Computed values

compound & system & method & remark & result \\
\hline
missing O atom near the interface of amorphous La$_2$O$_3$ with amorphous HfO$_2$ & site in the amorphous La$_2$O$_3$ film, 0.5 Å off interface 1, bonds to 1 hafnium and 3 lanthanum & HISS & one site in one model; the glass itself may hold the carrier; the same calculation in HSE06 missed its lab check & thermodynamic transition level ε(0/-1) relative to the valence band maximum of amorphous La$_2$O$_3$ 4.88 eV; thermodynamic transition level ε(-1/-2) relative to the valence band maximum of amorphous La$_2$O$_3$ 5.16 eV \\
gaseous Mg(OMe)2 & name: dimethoxomagnesium & binary-encounter-Bethe (BEB) theory on G0W0 levels//ωB97X-D3(BJ) & not checked against measurements & total electron-impact ionization cross section Q$_{ion}$(70 eV) 12.7 Å²; total electron-impact ionization cross section Q$_{ion}$(100 eV) 12.5 Å²; total electron-impact ionization cross section Q$_{ion}$(200 eV) 10.1 Å²; total electron-impact ionization cross section Q$_{ion}$(500 eV) 5.98 Å²; total electron-impact ionization cross section Q$_{ion}$(1000 eV) 3.64 Å² \\
gaseous VH(vinyl)3 & name: hydridotrivinylvanadium & ωB97M-V//ωB97X-D3(BJ) & - & V 3d weight in the excess-electron MO of the rearranged anion 92 %; C 2p weight in the excess-electron MO of the rearranged anion 6 %; √⟨r²⟩ for the orbital holding the added electron in the rearranged anion 1.2 Å \\
Ru(tmm)(CO)3 adsorbed on Ru(10-15) precovered with 2.4 tmm per nm² & 1.69 nm² cell, tmm: trimethylenemethane & RPBE//rev-vdW-DF2 & the same calculation in rev-vdW-DF2 missed its lab check on clean surfaces; a ligand is bound by another atom than usual; it may split as it lands & change in E$_{ads}$ with respect to the pristine surface (positive = less strongly bound) 3.22 eV \\